According to PBE, the point defect C(N) in cubic hafnium(IV) nitride (on 1 of 16 sublattice sites) has a lattice constant a of 6.721 Å, a mean distance from the doped site to its 9 nearest neighbours of 2.416 Å and a change in volume per atom of 0.428 %.